First-principles data

Crystal; Case; Theory; Remark; Result
Ca-doped m-ZrO2 (P21/c), 6.25 cat% Ca, with 3.12% compensating O vacancies; on a (111) polar-phase template at +2% epitaxial strain, in its own energetically favored orientation, one Zr30Ca2O62 quasirandom configuration; DFT (r2SCAN); not checked against measurements; "mean static permittivity (at fixed strain) 21.3; static permittivity normal to the film (at fixed strain, with its long axis at about 55° to the film's normal, its twofold axis at about 55° to the film's normal and the normal within its obtuse angle) 21.6; mean optical permittivity 4.85; lowest principal static permittivity (at fixed strain) 18.3; middle principal static permittivity (at fixed strain) 22.2; highest principal static permittivity (at fixed strain) 23.3"
polar orthorhombic (Pca21) HfO2 with Ca on 3.12% of the cation sites and compensating vacancies on 1.56% of the O sites; (111) film, biaxial strain ε = -2%, one quasi-random cation arrangement in a Hf31CaO63 cell; DFT (PBEsol); not checked against measurements; "mean static permittivity (at fixed strain) 21.3; static permittivity normal to the film (at fixed strain) 23.1; mean optical permittivity 5.08; static permittivity along the long axis a (at fixed strain) 18.9; static permittivity along b (at fixed strain) 22.6; static permittivity along the polar axis c (at fixed strain) 22.4"